Calculated properties

Within r2SCAN+rVV10, PdZn15Sn16Sb16P16 (space group P1) is found to have a formation energy from the elements of -0.14 eV per atom.

Within r²SCAN, Zn2Sc2O5 (space group R3m) is found to have a formation energy from the elements of -2.77 eV per atom.

Within r2SCANh, Mg7Zn4SnO12 (space group P3m1) is found to have a formation energy from the elements of -2.22 eV per atom.

langasite-type La3Ga5HfO14 was studied in r²SCAN, where its formation energy from the elements equals -2.89 eV per atom.